DFT results

Compound, Space group, System, Method, Result
ZrWN2, P-6m2, "Sn substituting for Zr, 12.5% Sn", PBEsol, lattice constant a 3.654 Å; lattice constant c 4.381 Å; mean distance from the doped site to its 5 nearest neighbours 2.091 Å; change in volume per atom 0.737 %
orthorhombic Ag3Sn, -, "Zn_Ag (site 1 of 2), 4.17% Zn substitution", PBEsol, lattice constant a 4.742 Å; lattice constant b 5.954 Å; lattice constant c 5.139 Å; mean distance from the doped site to its 12 nearest neighbours 2.939 Å; change in volume per atom -0.113 %
trigonal Cd2HgSeTe2, "P3m1, no. 156", -, r2SCAN, lattice constant a 4.564 Å; lattice constant c 11.10 Å
MgZnO2, P4/mmm, -, PBEsol, lattice constant a 3.004 Å; lattice constant c 4.239 Å; density 5.284 g/cm³; mean distance to the nearest neighbour 2.119 Å; mean distance from Mg to its 6 nearest neighbours 2.122 Å
niobium diselenide, -, "atomically thin sheet, biaxial strain ε∥ = +0.5%", PBEsol, lattice constant a 3.434 Å; height between the outermost atoms 3.333 Å
hcp titanium, -, "Hf_Ti, 1-in-36 replacement", PBE, lattice constant a 2.946 Å; lattice constant c 4.667 Å; mean distance from the doped site to its 12 nearest neighbours 2.955 Å; change in volume per atom 0.852 %
orthorhombic magnesium cadmium oxide (Mg2CdO3), "Immm, no. 71", "F_O (site 1 of 2), 16.7% F substitution", PBE, lattice constant a 2.988 Å; lattice constant b 5.143 Å; lattice constant c 9.383 Å; mean distance from the doped site to its 6 nearest neighbours 2.389 Å; change in volume per atom 8.278 %
trigonal barium tantalum niobium oxide (Ba5Ta2Nb2O15), "P-3m1, no. 164", -, PBEsol, lattice constant a 5.767 Å; lattice constant c 11.73 Å; density 7.244 g/cm³; mean distance to the nearest neighbour 2.088 Å; mean distance from Ba to its 12 nearest neighbours 2.895 Å